Task: estimate the DFT (r2SCAN) result for Ag4 Cd7 Cu1 I1 In4 Se15(11-1) surface in P1.
Answer: surface energy 0.35 J/m²

Q: What does DFT (r2SCAN) give for Fe1 Mn1 Si2(021) surface in P2_1?
A: The surface energy is 1.91 J/m².

Task: estimate the DFT (r2SCAN) result for O6 Si2 Ti1(101) surface in C2/c.
Answer: surface energy 1.36 J/m²

Task: estimate the r2SCAN+rVV10 result for As2 Ca4 Cd2 Se3(01-12) surface in P-3m1.
Answer: surface energy 0.73 J/m²